{"formula": "ordered Hf0.5Zr0.5O2", "sg": "Pc, no. 7", "case": "H-Al pair (H_i–Al_Zr), polar orthorhombic phase, Hf and Zr in alternate (001) planes, charge -2, C1 symmetry, local vibrational mode: the 3rd highest of 3", "xc": "PBEsol at r2SCAN's lattice", "harmonic frequency calculated in the 96-atom host supercell with one k-point [cm^-1]": 1062}
{"formula": "amorphous In-Ga-Zn oxide (In:Ga:Zn = 3:1:1)", "case": "O atom (bonded to 3 In and 1 Ga; 2.89 Å from the defect) at an O vacancy (charge 0; the missing O was bonded to 3 In; nearest metals In at 1.9 Å, In at 1.9 Å, In at 2.0 Å, Ga at 3.5 Å and In at 3.8 Å)", "xc": "HSE06 on r2SCAN geometries", "remark": "such values missed their lab check; a learned potential made the glass", "¹⁷O quadrupole coupling constant (C_Q) [MHz]": 2.53}
{"formula": "wurtzite GaN", "sg": "P63mc, no. 186", "case": "Co interstitial (Co_i), charge +1, spin 1, about C3v symmetry, nucleus: Ga with 4 N at 1.94 to 1.95 Å, 4.06 Å from the atom with the most spin, mean of 3 alike", "xc": "PBEsol on HSE06 geometries", "remark": "the isotropic part lacks core polarization", "A_iso(⁶⁹Ga) [MHz]": 56.0, "b(⁶⁹Ga) (axial hf term, A∥ = a + 2b) [MHz]": 3.30}
{"formula": "gas-phase reaction TeH(OEt) → TeH + OEt", "xc": "r2SCAN-D4//PBE0-D3(BJ)", "remark": "not checked against measurements; spin-orbit coupling is treated only roughly", "ΔH_diss(298 K) of the bond [kJ/mol]": 182.0}
{"formula": "zinc blende ZnO with uncompensated vacancies on 2.08% of the O sites", "case": "no external stress, supercell composition Zn48O47", "xc": "r2SCAN+rVV10", "Q_Bader(Zn), mean [e]": 1.25, "Q_Bader(O), mean [e]": -1.28}
{"formula": "TiSi2", "sg": "Fddd, no. 70", "case": "off-center substitutional B at the Ti site, axes labelled so that c > b > a", "xc": "r2SCAN", "remark": "another form has nearly the same energy", "point-defect relaxation volume from a 192-site supercell calculation [Å³]": -1.5, "nearest defect atom–Si distance [angstrom]": 2.09, "distance of the B defect atom from the centre of its site [angstrom]": 1.16, "Bader charge of the B defect atom [e]": -1.33}
{"formula": "GaAs(100)-(2×2), ending in As dimers with one H each", "case": "surface As atom (bonded to 2 Ga and As; level with the surface's top heavy atom; one of 4 alike)", "xc": "PBEsol ΔSCF on r2SCAN+rVV10 geometries", "remark": "its lab check passed, but had no case like this", "As 3d5/2 core-level shift with respect to the substrate line [eV]": 0.07}
{"formula": "a-SiO2 with 4.1 OH/nm²", "case": "reaction O-SiHMe(OEt)* + H2O → O-SiHMe(OH)* + EtOH (co-reactant's ligand exchange; following O-H* + SiHMe(OEt)2 → O-SiHMe(OEt)* + EtOH; the grafted Si is bonded to one O of the surface), 1.45 nm² surface cell", "xc": "r2SCAN+rVV10", "remark": "this method missed its lab check on barriers; one patch of a glass that a learned potential made", "surface reaction barrier from the adsorbed reactant, E_act [eV]": 0.92, "ETS relative to separated reactants [eV]": 0.43, "reverse activation energy from the adsorbed products [eV]": 0.63}
{"formula": "amorphous Si3N4 film surface with NH2 and NH site densities of 4.3 and 4.3 nm⁻², respectively", "case": "1,2-ethanedithiol adsorbed, 1.16 nm² supercell", "xc": "transition-state theory on ωB97M-V//r2SCAN+rVV10", "remark": "not checked against measurements; one patch of a glass that a learned potential made; the slab has a lower form", "activation energy for molecular desorption from the Arrhenius equation at 250 °C [eV]": 0.71, "log10 of the first-order rate constant for molecular desorption in s⁻¹ at 150 °C": 8.0, "log10 of the first-order rate constant for molecular desorption in s⁻¹ at 250 °C": 9.7, "log10 of the first-order rate constant for molecular desorption in s⁻¹ at 350 °C": 10.7, "log10 of the first-order rate constant for molecular desorption in s⁻¹ at 450 °C": 11.5}
{"formula": "reactant complex of the gas-phase oxidative addition Ru(tmm)(CO)2 + NH3 → RuH(NH2)(tmm)(CO)2", "case": "singlet; tmm: trimethylenemethane", "xc": "ωB97M-V//ωB97X-D3(BJ)", "remark": "not checked against measurements", "enthalpy relative to the separated reactants at 298 K [kJ/mol]": -119.2}
{"formula": "an isolated pair of neutral In and Bi atoms", "case": "lowest electronic state found, relative to the separate atoms", "xc": "scalar-relativistic CCSD(T)", "remark": "not checked against measurements", "interaction potential at an internuclear distance of 0.9 Å [eV]": 565.4, "interaction potential at an internuclear distance of 1 Å [eV]": 360.0, "interaction potential at an internuclear distance of 1.1 Å [eV]": 229.7}
{"formula": "initially bare anatase TiO2(101) surface at an adsorbed HF coverage of 2.6 nm⁻²", "case": "reaction HF(g) → HF(surface, split or whole), 1.16 nm² surface cell", "xc": "HSE06//r2SCAN+rVV10", "remark": "not checked against measurements", "ΔEr averaged over coverage from 0 to this value [eV]": -1.14, "mean reaction energy between 1.7 nm⁻² and this coverage [eV]": -1.15}
{"formula": "a single Ta adatom at a close-packed step of Mo(110)", "xc": "transition-state theory on r2SCAN+rVV10", "remark": "this method missed its lab check on barriers; the slab's magnetism may be an artefact", "hopping rate per path along the step edge, at its foot, at 25 °C [s⁻¹]": 37, "hopping rate per path along the step edge, at its foot, at 100 °C [s⁻¹]": 5400, "hopping rate per path along the step edge, at its foot, at 250 °C [s⁻¹]": 1.5e+06, "hopping rate per path along the step edge, at its foot, at 400 °C [s⁻¹]": 3.6e+07}
{"formula": "a 5-atom Co cluster on Cu(100)", "case": "unreacted with the surface", "xc": "r2SCAN+rVV10", "remark": "this method missed its lab check", "energy of the heaped or upright form less the flat-lying form [eV]": 0.25}
{"formula": "gas-phase reaction SnEt4 + H2O → SnEt3(OH) + C2H6", "xc": "r2SCAN-D4//PBE0-D3(BJ)", "remark": "not checked against measurements", "ΔH_298K for the reaction [kJ/mol]": -62.3}
{"formula": "hydrolysis of Ga(OH)2(H2O)–AsH2 (a cluster mimicking GaAs) at the Ga–As bond promoted by NH3(aq)", "case": "3 more waters included explicitly, 1 mol dm⁻³ etchant, proceeds by hydrolysis", "xc": "r2SCAN-D4/SMD//B3LYP-D4", "remark": "this method missed its lab check; a structure keeps a stray imaginary mode; includes the metal's uptake of water; the metal may hold too few waters", "ΔG(intermediate) vs. separated reactants (bond intact, no new ligand on the metal except H2O, 25 °C) [kJ/mol]": 32.8}
{"formula": "gaseous NbO(NEt2)3", "xc": "PBE0-D3(BJ)", "molecular dipole [D]": 3.12, "E_HOMO [eV]": -5.77, "calculated H-L gap [eV]": 5.48, "E_ZPVE [kJ/mol]": 1101.4, "standard molar entropy at 298 K [J/(mol K)]": 685, "harmonic wavenumber of the strongest infrared band [cm^-1]": 2975}
{"formula": "missing O atom with N added, near the boundary of amorphous HfO2 on amorphous InGaZn4O7", "case": "2.7 angstroms inside the InGaZn4O7 (amorphous) from interface 1", "xc": "r2SCAN", "remark": "one site in one model; shallow levels aren't counted; includes a wider rearrangement of the stack", "stable defect charge at EF − EV = 0, with EV that of a-InGaZn4O7 [e]": 3, "q at EF = E_CBM of amorphous InGaZn4O7 [e]": -1}
{"formula": "short-circuited VN(111)/Al0.67Sc0.33N(0001)/VN(111) capacitor with a wurtzite film and V-terminated electrodes", "case": "VN in the rock-salt structure constrained to the film's in-plane cell, ordered alloy 8 cationic layers thick with minority cations along zigzag chains, one domain, sharp interfaces, polarization directed away from the electrode next to the first layer", "xc": "r2SCAN+rVV10", "remark": "not checked against measurements; an electrode reconstructed", "DOS at the Fermi level in cation layer 7 [per eV per cation]": 0.0093, "DOS at the Fermi level in cation layer 8 [per eV per cation]": 0.038}
{"formula": "gas-phase reaction Ti(NEtMe)4 + H2O → Ti(NEtMe)3(OH) + HNEtMe", "xc": "PBE0-D3(BJ)", "remark": "not checked against measurements", "ΔH_298K for the reaction [kJ/mol]": -49.0, "entropy of reaction at 298 K and 1 bar [J/(mol K)]": 40}
{"formula": "amorphous InGaZnO4 of low density (4.75 g/cm³)", "case": "O atom (bonded to 3 In; 3.54 Å from the defect) at an O vacancy holding one H (charge +1; as H on metal; the missing O was bonded to 2 In and 1 Zn; nearest metals In at 2.1 Å, Zn at 2.5 Å, In at 2.6 Å, Zn at 2.9 Å and Zn at 3.7 Å)", "xc": "LAK on r2SCAN geometries", "remark": "such values missed their lab check; a learned potential made the glass", "¹⁷O quadrupole coupling constant (C_Q) [MHz]": 5.16}
{"formula": "the reaction Rh(acac)(CO)2* → Rh(CH3C(O)CHC(CH2)O)(CO)2* + H* on Si-terminated MnP-type RhSi(011) (axes b < a < c)", "case": "acac: acetylacetonate", "xc": "rev-vdW-DF2", "r(C···H) of the scissile bond in the transition structure [angstrom]": 1.53, "rigid-slab imaginary frequency at the first-order saddle point, given as a positive number [cm^-1]": 541, "net Bader charge of the adsorbate at the transition state [e]": -1.67, "zero-point energy correction to the forward activation energy [eV]": -0.15}
{"formula": "an adlayer of atomic N on Al-terminated θ-CuAl2(001)", "case": "1.46 nm² cell", "xc": "r2SCAN+rVV10//rev-vdW-DF2", "remark": "not checked against measurements; the surface itself rearranges; lies above a mixture of thinner and denser layers in rev-vdW-DF2", "average formation energy per adsorbate with respect to N2 gas, 2.7 adsorbates/nm² [eV]": -1.79, "average formation energy per adsorbate with respect to N2 gas, 5.5 adsorbates/nm² [eV]": -1.83, "average formation energy per adsorbate with respect to N2 gas, 8.2 adsorbates/nm² [eV]": -1.87, "average formation energy per adsorbate with respect to N2 gas, 11.6 adsorbates/nm² [eV]": -1.79, "average formation energy per adsorbate with respect to N2 gas, 12.3 adsorbates/nm² [eV]": -1.71, "average formation energy per adsorbate with respect to N2 gas, 13.0 adsorbates/nm² [eV]": -1.66}
{"formula": "Ga- and F-doped o-Hf0.5Zr0.5O2 (Pca2₁), Ga on 6.25% of cation sites and F on 3.12% of anion sites", "case": "fully relaxed, single Hf15Zr15Ga2O62F2 SQS", "xc": "LDA", "remark": "not checked against measurements", "lattice constant a [angstrom]": 5.204, "b-axis lattice parameter [angstrom]": 4.986, "c-axis lattice constant [angstrom]": 5.008}